At the hybrid DFT (HSE06) level, Ca on La's site next to Si on Al's site in rhombohedral LaAlO3 (R-3c) (remark: shallow levels aren't counted) shows a highest stable charge of 1 e and a lowest stable charge of 0 e.